[B2GP-PLYP-D3(BJ)//ωB97X-D3(BJ)] gaseous Zr(OtBu)⁺, triplet, cation of: (tert-butoxo)zirconium (remark: the singlet is spin-contaminated, so the true gap is probably about twice this): S–T gap E_singlet − E_triplet (without ZPVE) = 0.21 eV
[DD-PBE0 on HSE06 geometries] baddeleyite-type HfO2, Fe interstitial (Fe_i), charge +1, spin 3/2, about Ci symmetry, nucleus: O with 1 Fe at 2.01 Å and 3 Hf at 2.09 to 2.18 Å, 2.01 Å from the atom with the most spin, mean of 2 alike (remark: the sign means little, as η is near 1): ¹⁷O quadrupole coupling constant = -1.30 MHz